Calculated properties

crystal  symmetry  functional  result
C5H10N2S5  P-1  r2SCAN+rVV10  average volume of carbon atoms by Bader partitioning 9.1 Å³; average volume of hydrogen atoms by Bader partitioning 5.4 Å³; average volume of nitrogen atoms by Bader partitioning 13.2 Å³; average volume of sulfur atoms by Bader partitioning 26.4 Å³
Ag₂CrO₂(PO₄)  C2/m  r2SCAN+U  average volume of silver atoms by Bader partitioning 18.4 Å³; average volume of chromium atoms by Bader partitioning 6.6 Å³; average volume of phosphorus atoms by Bader partitioning 2.8 Å³; average volume of oxygen atoms by Bader partitioning 12.7 Å³
Y₂ZnAl  Fm3̄m  r²SCAN  average volume of yttrium atoms by Bader partitioning 17.7 Å³; average volume of zinc atoms by Bader partitioning 25.8 Å³; average volume of aluminum atoms by Bader partitioning 31.4 Å³
NbRu₂Zn  Fm3̄m  r²SCAN  average volume of niobium atoms by Bader partitioning 12.5 Å³; average volume of ruthenium atoms by Bader partitioning 17.2 Å³; average volume of zinc atoms by Bader partitioning 11.2 Å³
La₆RhIr₃  P2₁/m  r²SCAN  average volume of lanthanum atoms by Bader partitioning 25.3 Å³; average volume of rhodium atoms by Bader partitioning 32.6 Å³; average volume of iridium atoms by Bader partitioning 34.3 Å³
RbLa₂CuSe₃S  Cmcm  r2SCAN+rVV10  average volume of rubidium atoms by Bader partitioning 27.6 Å³; average volume of lanthanum atoms by Bader partitioning 21.7 Å³; average volume of copper atoms by Bader partitioning 15.2 Å³; average volume of selenium atoms by Bader partitioning 36.6 Å³; average volume of sulfur atoms by Bader partitioning 30.1 Å³
C12H10MnN4O10  C2/c  r2SCAN+rVV10  average volume of manganese atoms by Bader partitioning 10.4 Å³; average volume of carbon atoms by Bader partitioning 7.2 Å³; average volume of oxygen atoms by Bader partitioning 16.2 Å³; average volume of nitrogen atoms by Bader partitioning 13.7 Å³; average volume of hydrogen atoms by Bader partitioning 3.0 Å³
MgCu6Ge2  P4/mmm  r²SCAN  average volume of magnesium atoms by Bader partitioning 6.9 Å³; average volume of copper atoms by Bader partitioning 12.9 Å³; average volume of germanium atoms by Bader partitioning 21.4 Å³
YbB₂O₄  Pbcn  r²SCAN  average volume of ytterbium atoms by Bader partitioning 14.8 Å³; average volume of boron atoms by Bader partitioning 1.6 Å³; average volume of oxygen atoms by Bader partitioning 15.0 Å³
Sr₂ScGaS₅  Cmc2₁  r²SCAN  average volume of strontium atoms by Bader partitioning 18.5 Å³; average volume of scandium atoms by Bader partitioning 10.3 Å³; average volume of gallium atoms by Bader partitioning 12.2 Å³; average volume of sulfur atoms by Bader partitioning 29.4 Å³
BaSb₂  Pc  r2SCAN+rVV10  average volume of barium atoms by Bader partitioning 29.6 Å³; average volume of antimony atoms by Bader partitioning 40.3 Å³
CsK₂CeBr₈  P2/m  r2SCAN+rVV10  average volume of cesium atoms by Bader partitioning 39.0 Å³; average volume of potassium atoms by Bader partitioning 21.3 Å³; average volume of cerium atoms by Bader partitioning 18.7 Å³; average volume of bromine atoms by Bader partitioning 38.6 Å³
Pb4O2(SO4)(OH)2  P-1  r2SCAN+rVV10  average volume of lead atoms by Bader partitioning 24.1 Å³; average volume of hydrogen atoms by Bader partitioning 3.1 Å³; average volume of sulfur atoms by Bader partitioning 3.6 Å³; average volume of oxygen atoms by Bader partitioning 15.2 Å³
NaOsF₆  Fm3̄m  r²SCAN  average volume of sodium atoms by Bader partitioning 8.2 Å³; average volume of osmium atoms by Bader partitioning 10.5 Å³; average volume of fluorine atoms by Bader partitioning 16.7 Å³
Ag(O₂)F  P2₁  r2SCAN+rVV10  average volume of silver atoms by Bader partitioning 16.2 Å³; average volume of oxygen atoms by Bader partitioning 11.7 Å³; average volume of fluorine atoms by Bader partitioning 14.0 Å³
LaRhS₃  Pnma  r²SCAN  average volume of lanthanum atoms by Bader partitioning 19.6 Å³; average volume of rhodium atoms by Bader partitioning 14.3 Å³; average volume of sulfur atoms by Bader partitioning 21.3 Å³
Sn₃As₂Te₂S₄  R3̄m  r2SCAN+rVV10  average volume of tin atoms by Bader partitioning 21.2 Å³; average volume of arsenic atoms by Bader partitioning 19.5 Å³; average volume of tellurium atoms by Bader partitioning 35.2 Å³; average volume of sulfur atoms by Bader partitioning 24.8 Å³
NiIrGa  Cm  r²SCAN  average volume of nickel atoms by Bader partitioning 10.7 Å³; average volume of iridium atoms by Bader partitioning 17.6 Å³; average volume of gallium atoms by Bader partitioning 10.3 Å³
Ba2Ni2In3  C2/m  r²SCAN  average volume of barium atoms by Bader partitioning 29.2 Å³; average volume of nickel atoms by Bader partitioning 19.9 Å³; average volume of indium atoms by Bader partitioning 27.3 Å³
Pt4GaBi5  C2/m  r²SCAN  average volume of platinum atoms by Bader partitioning 21.8 Å³; average volume of gallium atoms by Bader partitioning 11.5 Å³; average volume of bismuth atoms by Bader partitioning 29.4 Å³
Co₃Rh  Pmm2  r²SCAN  average volume of cobalt atoms by Bader partitioning 10.8 Å³; average volume of rhodium atoms by Bader partitioning 14.8 Å³
YScPd₂Sb₂  Pm  r²SCAN  average volume of yttrium atoms by Bader partitioning 15.6 Å³; average volume of scandium atoms by Bader partitioning 11.9 Å³; average volume of palladium atoms by Bader partitioning 23.0 Å³; average volume of antimony atoms by Bader partitioning 30.7 Å³
Ti₂RuPt  P4/mmm  r²SCAN  average volume of titanium atoms by Bader partitioning 9.3 Å³; average volume of ruthenium atoms by Bader partitioning 19.8 Å³; average volume of platinum atoms by Bader partitioning 21.6 Å³
Co3MnO8  R-3m  r2SCAN+U+rVV10  average volume of cobalt atoms by Bader partitioning 6.7 Å³; average volume of manganese atoms by Bader partitioning 6.7 Å³; average volume of oxygen atoms by Bader partitioning 11.7 Å³
MgCd₄Te₅  R3m  r2SCAN+rVV10  average volume of magnesium atoms by Bader partitioning 7.7 Å³; average volume of cadmium atoms by Bader partitioning 24.6 Å³; average volume of tellurium atoms by Bader partitioning 47.6 Å³
MnAu₆In  C2/m  r²SCAN  average volume of manganese atoms by Bader partitioning 11.2 Å³; average volume of gold atoms by Bader partitioning 19.2 Å³; average volume of indium atoms by Bader partitioning 15.3 Å³
Zr₄CuAu  P4/mmm  r²SCAN  average volume of zirconium atoms by Bader partitioning 18.4 Å³; average volume of copper atoms by Bader partitioning 20.0 Å³; average volume of gold atoms by Bader partitioning 25.4 Å³
HgCdSe₂  P4̄m2  r2SCAN+rVV10  average volume of mercury atoms by Bader partitioning 27.2 Å³; average volume of cadmium atoms by Bader partitioning 22.3 Å³; average volume of selenium atoms by Bader partitioning 32.6 Å³
RbPbNbSe₄  P2₁/m  r2SCAN+rVV10  average volume of rubidium atoms by Bader partitioning 29.0 Å³; average volume of lead atoms by Bader partitioning 25.9 Å³; average volume of niobium atoms by Bader partitioning 15.5 Å³; average volume of selenium atoms by Bader partitioning 38.6 Å³
V₁₂PdGa₃  Pmmm  r²SCAN  average volume of vanadium atoms by Bader partitioning 12.2 Å³; average volume of palladium atoms by Bader partitioning 20.1 Å³; average volume of gallium atoms by Bader partitioning 17.4 Å³
Li3Sr2NbN4  Pnnm  r²SCAN  average volume of lithium atoms by Bader partitioning 3.2 Å³; average volume of strontium atoms by Bader partitioning 17.6 Å³; average volume of niobium atoms by Bader partitioning 12.2 Å³; average volume of nitrogen atoms by Bader partitioning 19.7 Å³
CrRh2Ir  P4/mmm  r²SCAN  average volume of chromium atoms by Bader partitioning 9.3 Å³; average volume of rhodium atoms by Bader partitioning 14.3 Å³; average volume of iridium atoms by Bader partitioning 16.6 Å³